{"formula": "copper (Cu)", "sg": "Fm3̄m, no. 225", "case": "(111) cleavage with Pb replacing Cu atoms at the fracture plane, 4.52 Pb atoms/nm² (1 per 4 primitive surface cells), charge-neutral supercell, cleaved between atomic layers 2.06 Å apart", "xc": "DFT (r2SCAN)", "tensile stress across the cleavage plane when rigidly opened by 0.25 Å [GPa]": 12.4, "tensile stress across the cleavage plane when rigidly opened by 0.45 Å [GPa]": 14.2, "tensile stress across the cleavage plane when rigidly opened by 0.65 Å [GPa]": 13.4, "tensile stress across the cleavage plane when rigidly opened by 0.9 Å [GPa]": 11.3, "tensile stress across the cleavage plane when rigidly opened by 1.4 Å [GPa]": 6.76, "tensile stress across the cleavage plane when rigidly opened by 2.2 Å [GPa]": 2.33}
{"formula": "SiH₂CH₃* → CH₃* + SiH₂* on Si-terminated PtSi(011) (b < a < c)", "xc": "harmonic transition-state theory on RPBE//rev-vdW-DF2", "log₁₀ of the forward rate constant kf (s⁻¹) at 200 °C": -2.2, "log₁₀ of the forward rate constant kf (s⁻¹) at 300 °C": 0.3, "log₁₀ of the forward rate constant kf (s⁻¹) at 400 °C": 2.1, "log10 kb (s⁻¹ per site, unit coverages) at 300 °C": -0.6}
{"formula": "hydroxyl-terminated beta-Ga₂O₃ (010) surface carrying 5.8 OH/nm² at terminal sites and 5.8 OH/nm² at bridging sites", "case": "surface O atom (bonded to 4 Ga; 3.3 Å below the surface's top heavy atom; one of 4 alike)", "xc": "r2SCAN on r2SCAN+rVV10 geometries", "O Bader charge (ground state) [e]": -1.30, "Bader charge on core-ionised O, counting the hole's positive charge [e]": -0.81, "range of initial-state O 1s core-level shifts among like atoms (max − min) [eV]": 0.06}
{"formula": "bare (100) face of TiN", "case": "reaction RuO4 → RuO3* + O* at a full inhibitor layer of 1,2,4-triazole (bound by triazole → C2H2N3* + ½ H2; 5.6 per nm²), less one molecule per cell,, 1.78 nm² supercell, gas pressure 10 Pa", "xc": "transition-state theory on rev-vdW-DF2//r2SCAN+rVV10", "remark": "not checked against measurements; from a constrained structure, not a true saddle; the product can fall back, so it assumes a further step that takes 1 s; with estimated vibrations", "log10 of the net rate per site in s⁻¹ at 150 °C, ignoring competing reactions": -5.1, "log10 of the net rate per site in s⁻¹ at 250 °C, ignoring competing reactions": -3.9, "log10 of the net rate per site in s⁻¹ at 350 °C, ignoring competing reactions": -3.2}
{"formula": "amorphous form of InGaZnO₄", "case": "O atom (bonded to 1 In and 2 Ga; 2.45 Å from the defect) at interstitial H (charge -1; as a hydroxyl; nearest metals In at 2.6 Å, Zn at 2.6 Å, Ga at 2.7 Å, Ga at 2.8 Å and In at 3.0 Å)", "xc": "HSE06 on r2SCAN geometries", "remark": "such values missed their lab check; a learned potential made the glass; metals trap two of the electrons, and in HSE06 such forms are almost never as stable as charge +1; includes a lasting rearrangement of the glass", "C_Q(¹⁷O) [MHz]": 6.12}
{"formula": "(3 NH₂ + 1 NH₃) per 4 top Al atoms on AlN(0001)", "case": "reaction Ru(PhEt)(Et-chd) → Ru(PhEt)* + Et-chd (Ru(PhEt)(Et-chd) = (1-ethyl-1,4-cyclohexadiene)(ethylbenzene)ruthenium), supercell area of 1.00 nm²", "xc": "rev-vdW-DF2//r2SCAN+rVV10", "remark": "r2SCAN+rVV10 missed its lab check on barriers; a lower path may exist; crowded by its periodic images; from a constrained structure, not a true saddle; the polar slab has an unscreened field", "activation barrier relative to the adsorbed state [eV]": 2.17}
{"formula": "the gas-phase reaction AlMe2(NEtMe) → AlHMe2 + MeN=CHMe", "xc": "PBE0-D3(BJ)", "remark": "not checked against measurements", "ΔH_rxn at 298 K [kJ mol⁻¹]": 173.2, "ΔS(298 K, 1 bar) for the reaction [J/(mol K)]": 169}
{"formula": "thermal ALD, film: NbSi₂, starting surface: NbSi₂(101̄2), Si-terminated, pulse sequence: NbCl₅, SiH₂I₂", "case": "doses: 10 Pa for 2 s then 100 Pa for 10 s, with 5 s purges", "xc": "a mean-field microkinetic model on RPBE//rev-vdW-DF2 (worse than guessing on published processes)", "remark": "this model missed its lab check; some by-products' volatility is assumed; saturation is unsure, as dense layers rebuild the surface; etching; that may be false, as this functional puts deposition too far uphill", "net Nb GPC at 200 °C [atoms/nm²]": -0.21, "net Si GPC at 200 °C [atoms/nm²]": -0.42, "net Nb GPC at 300 °C [atoms/nm²]": -1.0, "net Si GPC at 300 °C [atoms/nm²]": -2.1}
{"formula": "amorphous In-Ga-Zn oxide (In:Ga:Zn = 2:1:2)", "case": "Ga atom (neighbours O at 1.85, 1.87, 1.94, 1.98 and 1.98 Å; nearest metal Ga at 2.81 Å; 2.54 Å from the defect) at interstitial H (charge +1; as a hydroxyl; nearest metals Ga at 2.3 Å, Ga at 2.5 Å, Zn at 2.7 Å, Ga at 3.3 Å and In at 3.3 Å)", "xc": "r2SCAN ΔSCF", "remark": "not checked against measurements; a learned potential made the glass; includes a lasting rearrangement of the glass; without the cell's charged background, about 0.2 eV higher per unit of positive charge", "Ga 2p BE shift vs. mean Ga BE of the defect-free film [eV]": -0.02}
{"formula": "gas-phase dissociative electron attachment e⁻ + V(O)Me → VO⁻ + CH3", "xc": "r2SCAN-D4//ωB97X-D3(BJ)", "remark": "not checked against measurements", "minimum energy thermochemically required for the reaction at 0 K [eV]": 1.34}
{"formula": "splitting of the SiHF-Si bond by F⁻ at a (100)-type edge atom of a water-solvated ten-atom silicon cage with dangling bonds saturated by hydrogen", "case": "microsolvated by 3 extra waters, 1 mol/L etchant, associative route", "xc": "r2SCAN-D4/SMD//B3LYP-D4", "remark": "this method missed its lab check", "Gibbs free energy of the reactant complex relative to the separated reactants at 25 °C [kJ mol⁻¹]": 32.8, "G(first intermediate, adduct) − G(separated reactants) at 25 °C [kJ mol⁻¹]": 7.6, "ΔG(IM2) relative to isolated reactants (bond cleaved, new group on central atom, T = 25 °C) [kJ mol⁻¹]": 40.8, "ΔG(TS3, Si–O formation) vs. separated reactants at 25 °C [kJ mol⁻¹]": 50.1, "Gibbs energy at 25 °C of the third reaction intermediate (bond broken, new group bonded to the center) minus that of the separated reactants [kJ mol⁻¹]": 40.9, "Gibbs free energy of the fourth transition state (H transfer) relative to the separated reactants at 25 °C [kJ mol⁻¹]": 37.7}
{"formula": "ruthenium monosilicide (RuSi)", "sg": "Pm3̄m, no. 221", "case": "randomly distributed O interstitials, 11.8 defects per 100 lattice sites", "xc": "DFT-PBEsol", "remark": "many defects may have changed form on relaxing; a cell changed shape, which a film might not allow", "typical dNN(O–O) [Å]": 2.80, "typical interatomic distance from oxygen to the closest ruthenium atom [Å]": 2.10, "typical interatomic distance from oxygen to the closest silicon atom [Å]": 1.75, "typical dNN(Ru–Ru) [Å]": 2.84, "typical interatomic distance from ruthenium to the closest silicon atom [Å]": 2.37, "typical dNN(Si–Si) [Å]": 2.79}
{"formula": "adsorbed C₆H₆ on Si-terminated tetragonal MoSi₂(112)", "xc": "rev-vdW-DF2", "ΔZPE_ads [eV]": 0, "q_Bader(ads) [e]": -1.01, "ΔWF on adsorption, 1.24 nm² per adsorbate [eV]": -0.29, "highest harmonic vibrational frequency of the adsorbate [cm⁻¹]": 3082}
{"formula": "gaseous PH2(NHtBu)⁺", "case": "doublet, cation of: (tert-butylamino)phosphine", "xc": "ωB97X-D3(BJ)", "Hirshfeld charge q(P) [e]": 0.42, "Hirshfeld charge per terminal H on the central P atom [e]": 0.07, "Hirshfeld charge on the tert-butylamido ligand [e]": 0.44, "unpaired spin population on phosphorus from Hirshfeld analysis": 0.45, "Hirshfeld spin population on each terminal H atom bonded to the central P": 0.04, "Hirshfeld spin population on the tert-butylamido ligand": 0.45}
{"formula": "Si–O bond cleavage in SiF₃-OB(OH)₂ (a borosilicate glass cluster model) by HF₂⁻ in aqueous solution", "case": "microsolvated by 3 extra waters, 1 mol/L etchant, associative route", "xc": "ωB97M-V/SMD//B3LYP-D4", "remark": "this method missed its lab check", "electronic energy of the fourth transition state relative to the separated reactants (Si-O breaks and H transfer) [kJ/mol]": -84.2, "ΔEel(separated reactants → product complex) [kJ mol⁻¹]": -143.3}
{"formula": "porous organosilicate glass (SiCOH) with two methyl groups to three Si (modelled as Si27C18O45H54)", "case": "reaction Si-CH3 + NH3 → Si-NH2 + CH4 of one molecule with one Si-CH3 bond, lowest found in a search over such bonds", "xc": "PBE0-D3(BJ) on r2SCAN+rVV10 geometries", "remark": "the same calculation in r2SCAN+rVV10 missed its lab check on reaction energies; the glass is a bond-switching model", "ΔEr (free gas + empty glass → reacted glass + free gaseous byproduct, < 0 if favorable) [eV]": -0.71}
{"formula": "reaction in water in which peracetic acid oxidizes the Si–Si bond of Si(SiH₃)(OH)₂–SiH₃ (a molecular model of silicon)", "case": "microsolvated by 3 additional H2O, etchant at 1 M, multistep oxidative route, not the lowest identified", "xc": "r2SCAN-D4/SMD//B3LYP-D4", "remark": "this method missed its lab check; rough, as a constrained structure stands in for a saddle", "overall free-energy barrier ΔG‡ (25 °C, largest climb from the reactants or any earlier minimum) [kJ mol⁻¹]": 71.1}
{"formula": "Al2O3 on GaN(0001)", "case": "O atom (bonded to 3 Al at 1.72 to 1.85 Å; 4.4 Å from the defect's centre; 5.1 Å into the amorphous Al2O3 from the interface at the Ga face (0001) of GaN) at an O vacancy (charge +2; 3.6 Å into the amorphous Al2O3 from the interface at the Ga face (0001) of GaN) in a stack", "xc": "HSE06 ΔSCF", "remark": "atoms' shifts narrowly missed their lab check; one small model of the interface; the glass has partly ordered; includes a wider rearrangement of the stack", "O 1s binding energy shift relative to the average inside the defect-free amorphous Al₂O₃ [eV]": 0.14}
{"formula": "monoclinic hafnia", "case": "Cᵢ defect, global-minimum configuration found for each charge state", "xc": "DFT (r2SCAN)", "remark": "not checked against measurements", "charge-state transition level (2+/+) referenced to the VBM [eV]": 2.70, "pressure coefficient of the (+2/+1) transition level relative to the valence band maximum [meV/GPa]": -8, "pressure coefficient of EC − ε(+2/+1) [meV/GPa]": 14}
{"formula": "reaction Co(CO)3(NO)(g) + 2/3 Si3H8(g) → CoSi2(s) + 3 CO(g) + 8/3 H2(g) + NO(g)", "xc": "RPBE//rev-vdW-DF2", "remark": "this method missed its lab check, putting depositions too far uphill", "electronic energy change of the reaction, ΔE [eV]": 2.13, "reaction free energy at 200 °C with each gas at 1 bar [eV]": -1.01, "reaction free energy at 300 °C with each gas at 1 bar [eV]": -1.60, "reaction free energy at 400 °C with each gas at 1 bar [eV]": -2.19}
{"formula": "gallium arsenide (GaAs)", "sg": "F4̄3m, no. 216", "case": "yttrium replacing gallium at the intrinsic stacking fault on the (111) plane, charge state 0", "xc": "HSE06 on r2SCAN geometries (VASP)", "remark": "not checked against measurements", "segregation energy at the site closest to the fault plane (negative = bound) [eV]": -0.180}
{"formula": "Pb2ZrTiO6", "sg": "R3m", "case": "Sb on Pb's site, on the 3a site with 9 O neighbours at a mean 2.77 Å", "xc": "DD-RSH-CAM", "remark": "this method missed its lab check", "charge-state transition level (3+/+) referenced to the VBM [eV]": 0.88, "charge-state transition level (3+/+) under the CBM [eV]": 3.51, "charge-state transition level (+/0) referenced to the VBM [eV]": 3.30, "charge-state transition level (+/0) under the CBM [eV]": 1.08}
{"formula": "NH3 adsorbed on hydroxylated MgO(111), with 13.1 bridging OH per nm²", "case": "not dissociated, surface concentration 1.09E14 cm-2", "xc": "r2SCAN+rVV10", "total Bader charge summed over the adsorbate atoms, net of nuclear charge [e]": -0.01, "ΔE_vac on adsorption [eV]": 0.16}
{"formula": "gaseous N,N'-diisopropylacetamidine (HiPr-amd)", "case": "C atom (bonded to 3 H and C; C-C 1.52 Å; one of 2 alike), isolated molecule", "xc": "RPBE ΔSCF on r2SCAN+rVV10 geometries", "C 1s core-electron binding energy (CEBE) relative to vacuum after calibration to a single measured line [eV]": 289.84, "C 1s binding energy shift relative to C bonded to 4 H in gas-phase CH₄ [eV]": -1.00}
{"formula": "β-silicon nitride", "case": "Ca_Si defect", "xc": "r2SCAN with HSE06 band edges", "remark": "the host's gap may be too narrow", "charge-state transition level (0/−) referenced to the VBM [eV]": 1.23, "charge-state transition level (0/−) under the CBM [eV]": 4.54, "charge-state transition level (−/2−) referenced to the VBM [eV]": 2.21, "charge-state transition level (−/2−) under the CBM [eV]": 3.56}
{"formula": "the reaction SiCl2CH3* → SiClCH3* + Cl* on Co/Si-terminated CoSi(100)", "xc": "RPBE//rev-vdW-DF2", "remark": "the top lies below the separated reactants or products", "activation barrier relative to the adsorbed reactant [eV]": 0.10}
{"formula": "Sb on Sn's site beside a vacancy of S in free-standing monolayer 1T-SnS2", "xc": "r2SCAN+rVV10 with spin–orbit coupling", "remark": "such values missed their lab check", "charge-state transition level (2+/+) referenced to the VBM [eV]": -0.35, "charge-state transition level (2+/+) under the CBM [eV]": 2.31, "vacuum-referenced (+2/+1) charge transition level [eV]": -7.47, "charge-state transition level (+/0) referenced to the VBM [eV]": 1.45, "charge-state transition level (+/0) under the CBM [eV]": 0.51, "vacuum-referenced (+1/0) charge transition level [eV]": -5.66}
{"formula": "Ge(111) surface covered with adsorbed chlorine", "case": "reaction AsH3(g) + Cl* → AsH2* + HCl(g) (exchange with a surface group; the two bonds swap partners) at a surface Ge atom, surface supercell of 1.25 nm²", "xc": "transition-state theory on HSE06-D3(BJ)//r2SCAN+rVV10 with a CCSD(T) cluster correction", "remark": "not checked against measurements", "log10 r (r in s⁻¹ per free site), from the gas phase at 1 Torr and 300 °C": -11.9, "log10 r (r in s⁻¹ per free site), from the gas phase at 1 Torr and 400 °C": -9.8, "log10 r (r in s⁻¹ per free site), from the gas phase at 1 Torr and 500 °C": -8.3}
{"formula": "PtAl2", "sg": "Fm-3m", "case": "fluorite-type structure", "xc": "RPBE", "cell length a [Å]": 5.977, "measured": "a = 5.92 Å (cF12)"}
{"formula": "N₂ adsorbed on hydroxylated rutile SnO₂(110), with 4.7 terminal OH and 4.7 bridging OH per nm²", "case": "not dissociated, surface concentration 0.78E14 cm-2", "xc": "HSE06-D3//r2SCAN+rVV10", "remark": "not checked against measurements; depends on the slab's thickness", "electronic adsorption energy ΔE_ads, exothermic negative [eV]": -0.17}
{"formula": "Rh₂Si", "sg": "Pnma, no. 62", "case": "(110) slab, outer planes as cut: Rh/Rh/Rh/Rh at depths of 0.0/0.4/0.6/1.0 Å, axes: 5.5 × 3.9 × 7.4 Å", "xc": "r2SCAN+rVV10//rev-vdW-DF2", "remark": "not checked against measurements", "electron work function [eV]": 4.5}
{"formula": "single Mo atom on freestanding 1H-MoSe₂ monolayer with an Se divacancy formed by removing the top and bottom Se atoms of one column", "case": "adatom binding site, substrate supercell of 79 atoms", "xc": "r2SCAN+rVV10", "HOMO energy relative to the vacuum level on the atom's side [eV]": -5.03, "E_LUMO − E_vac (atom side) [eV]": -4.27}